First-principles data

InAlPSb (space group Pmm2), at 0.5 GPa by LDA → calculated minimum direct band gap 0.186 eV
LaAgOSe (space group No. 129), +2% uniaxial strain along [001] by PBEsol → cell volume per atom 19 Å³/atom